crystal, system, functional, remark, IAO atomic charge of oxygen in the electronic ground state [e]
SiO2 on (11-20) 4H-SiC, O atom (bonded to 2 Si at 1.65 Å with an angle of 123°; 0.6 Å into the amorphous SiO2 from the interface) in a stack, HSE06, one small model of the interface, -0.89
(001)Si/SiO2 structure (model no. 4), O atom (bonded to 2 Si at 1.60 Å with an angle of 148°; 3.4 Å from the defect's centre; 6.6 Å into the amorphous SiO2 from the interface) at a Si dangling bond (backed by three O) (charge 0; spin moment 1 μB; 3.3 Å into the amorphous SiO2 from the interface) in a stack, HSE06, one small model of the interface, -0.93
monoclinic HfO2(001) on amorphous SiO2, "O atom (bonded to 1 O at 1.44 Å, 2 Hf at 2.17 to 2.41 Å and 1 La at 2.35 Å; bonded to the added La; 1.5 Å into the monoclinic HfO2 from the interface) at an O vacancy with 2 La in place of 2 Hf beside it (charge +2; 1.0 Å into the monoclinic HfO2 from the interface) in a stack", HSE06, one small model of the interface, -0.37
HfO2/SiO2 on Si(001) (model 2), O atom (bonded to 3 Hf at 2.00 to 2.13 Å; 4.0 Å into the amorphous HfO2 from the SiO2/HfO2 interface nearest the channel's upper face) in a stack, HSE06, one small model of the interface, -0.77